Calculated properties

ordered Ba0.25Sr0.5Ca0.25MgCoGa2 (I4/mmm) / HSE06 hybrid DFT / electronic DOS in a window of about ±0.4 eV centered on the Fermi energy: 0.422 states/eV per atom
PdAuAg4 (C2/m), neutral Ag vacancy (next to 7 Ag, 2 Au and 3 Pd), 36-atom cell / r²SCAN+rVV10+SOC / electronic DOS in a window of about ±0.4 eV centered on the Fermi energy: 0.270 states/eV per atom
Zr6VTe2 (P-62m) / HSE06 hybrid DFT / electronic DOS in a window of about ±0.4 eV centered on the Fermi energy: 0.592 states/eV per atom
La2Pt4AgGa3 (P-4m2) / HISS / electronic DOS in a window of about ±0.4 eV centered on the Fermi energy: 0.372 states/eV per atom
2H-NbS2 (P6_3/mmc), vanadium on the Nb site, 1 in every 8 substituted / DFT (PBEsol) / electronic DOS in a window of about ±0.4 eV centered on the Fermi energy: 0.659 states/eV per atom / degree of spin polarisation around EF: -3.96 % / max. atomic spin moment ms: 1.400 μB
TaNb2WS8 (Imm2), neutral S vacancy (V_S) (site 3 of 4), 24-atom supercell / TASK / electronic DOS in a window of about ±0.4 eV centered on the Fermi energy: 0.353 states/eV per atom
Hf2Rh6C (Fm-3m), neutral interstitial H (H_i), 36-atom supercell / r2SCAN meta-GGA / electronic DOS in a window of about ±0.4 eV centered on the Fermi energy: 0.490 states/eV per atom
TaMnNi6 (P4/mmm) / AM05 / electronic DOS in a window of about ±0.4 eV centered on the Fermi energy: 0.627 states/eV per atom / degree of spin polarisation around EF: 21.03 % / max. atomic spin moment ms: 3.379 μB
Ga4N3As (Pm) / HSE06 hybrid DFT / electronic DOS in a window of about ±0.4 eV centered on the Fermi energy: 0.031 states/eV per atom
NbNi2 (I4/mmm), neutral Ni vacancy (V_Ni), 27-atom supercell / DFT-LDA / electronic DOS in a window of about ±0.4 eV centered on the Fermi energy: 0.680 states/eV per atom
Rh3Ga5 (P-1), Pb substituting for Ga (site 3 of 5), 1 in 20 / DFT (PBEsol) / electronic DOS in a window of about ±0.4 eV centered on the Fermi energy: 0.328 states/eV per atom
Co3NiSi8 (P4/mmm), Mn on the Co site (Mn_Co) (site 1 of 2), 1 in every 12 substituted / DFT (PBEsol) / electronic DOS in a window of about ±0.4 eV centered on the Fermi energy: 0.349 states/eV per atom